WSi2, step along [1-10] on the (110) surface, C11b structure, unreconstructed, one layer high, from the vicinal (1 1 -1) surface with terraces 7.8 Å wide, second lowest-energy edge termination in PBEsol at midway chemical potentials, whose least coordinated atom is Si with 5 neighbours, stoichiometric by PBEsol → decrease in step formation energy per step period upon structural relaxation 303 meV, number of missing neighbors within 3.13 Å per step period, in excess of those of the terraces 4, period along the step edge 4.53 Å, height difference between adjacent terraces 2.27 Å
C_B–H_ad complex in free-standing monolayer h-BN by r²SCAN+rVV10 (remark: the carrier is lower when delocalised; one charge is never the lowest in HSE06 (negative U); the conduction band edge is a weakly bound state; such values missed their lab check) → (+1/0) charge transition level below the CBM 6.21 eV
vapor-phase SiCl2 insertion into a bond of ZrCl4 producing Zr(SiCl3)Cl3 by PBE0-D3(BJ)//ωB97X-D3(BJ) (remark: the same calculation in ωB97M-V missed its lab check on transition metals' reaction enthalpies; the bond is only partly broken in the product) → heat of reaction ΔH at 298 K -57.9 kJ mol⁻¹
a-HfO2 with a surface OH coverage of 6.7 per nm², HfCl4 adsorbed on a full inhibitor layer of trimethoxy(phenyl)silane (bound by SiPh(OMe)3 + H* → SiC8H11O2* + CH4O; 2.5 per nm²), 10 Pa gas pressure, 1.19 nm² cell by transition-state theory on rev-vdW-DF2//r²SCAN+rVV10 (remark: not checked against measurements; one patch of a glass that a learned potential made; with estimated vibrations) → log₁₀ of the equilibrium fractional surface coverage of the undissociated molecule at 250 °C, reactions excluded -7.9
the reaction cyclo[C(CHCH3)CHCHCHCH]* + O* → cyclo[C(CHCH2)CHCHCHCH]* + OH* on Ru(10-11) by harmonic transition-state theory on RPBE//rev-vdW-DF2 → log10(kf/s⁻¹) at 200 °C, per site at unit coverages -0.6, log10(kf/s⁻¹) at 300 °C, per site at unit coverages 1.7, log10(kf/s⁻¹) at 400 °C, per site at unit coverages 3.3, log10 of the reverse rate constant in s⁻¹ at 300 °C, per site at unit coverages 4.5
gas-phase reaction B(SiH3)Cl2 → BCl2 + SiH3 by a collision-limit estimate on ωB97M-V//PBE0-D3(BJ) (remark: not checked against measurements) → log10 of the upper limit to the high-pressure-limit rate constant (s⁻¹) at 200 °C -22.8, log10 of the upper limit to the high-pressure-limit rate constant (s⁻¹) at 300 °C -15.8, log10 of the upper limit to the high-pressure-limit rate constant (s⁻¹) at 400 °C -10.9
4H-SiC, ruthenium interstitial (Ru_i), 4H polytype, charge -2, atom: C with 4 Si at 1.74 to 2.02 Å and 1 Ru at 2.09 Å, 2.1 Å from the defect by HSE06 ΔSCF on r²SCAN geometries (remark: such values missed their lab check) → carbon 1s core-electron binding energy minus its value at the same site in the defect-free lattice -1.09 eV, C 1s BE shift referenced to the mean over C sites in the pristine host -1.06 eV
Ca–Ti pair (neutral atoms, isolated), lowest electronic state found, relative to the separated-atom limit by scalar-relativistic Hartree-Fock (remark: not checked against measurements) → interaction energy at a separation of 1.8 Å 6.730 eV, interaction energy at a separation of 2 Å 4.445 eV, interaction energy at a separation of 2.2 Å 2.995 eV, interaction energy at a separation of 2.4 Å 2.048 eV
low-density a-InGaZnO4 model with ρ = 5.24 g·cm⁻³, 12 O atoms (those within 4 Å of the defect) at an O vacancy holding one H (charge -1; as H on metal; the missing O was bonded to 1 In, 1 Ga and 1 Zn; nearest metals Ga at 1.8 Å, Zn at 2.1 Å, In at 2.3 Å, Zn at 2.9 Å and Zn at 3.2 Å) by r²SCAN (remark: not checked against measurements; a learned potential made the glass; it may ionize in a larger cell; metals trap two of the electrons, and in HSE06 such forms are almost never as stable as charge +1; without the cell's charged background, about 0.2 eV higher per unit of positive charge) → mean O 1s ΔBE (initial state, same atoms, defective minus defect-free) 0.02 eV
clean AlN(0001) with N adatoms, reaction 2 N (adatoms) → N2(g) (desorption of a group V dimer) at two adatoms in neighbouring hollows (bare N and bare N), not counting the cost of moving one adatom there from the 2×2 pattern, 1.00 nm² cell by HSE06-D3(BJ)//r²SCAN+rVV10 (remark: not checked against measurements; the products lie above the transition state; the saddle covers only part of the step) → effective energy barrier including the desorption step (largest climb from any state to any later state) 3.68 eV
gas-phase dissociation IrCp(CO)(NMe3) → IrCp(CO) + NMe3 by PBE0-D3(BJ)//ωB97X-D3(BJ) (remark: not checked against measurements; a ground state's spin is unsure) → ΔE_diss(0 K) 1.67 eV
diamond cubic Si in Fd-3m, As on Si's site next to interstitial F, charge +1, spin 1/2, about Cs symmetry, nucleus: Si with 4 Si at 2.32 to 2.35 Å, 2.32 Å from the atom with the most spin, mean of 2 alike by HSE06 (remark: this charge is never the stable one; probably depends on the cell's size; the isotropic part lacks core polarization) → ²⁹Si principal hyperfine coupling constant (smallest in magnitude) -33.4 MHz, intermediate-magnitude principal value of the ²⁹Si hyperfine tensor -34.4 MHz, silicon-29 hyperfine interaction along the principal axis of strongest coupling -41.3 MHz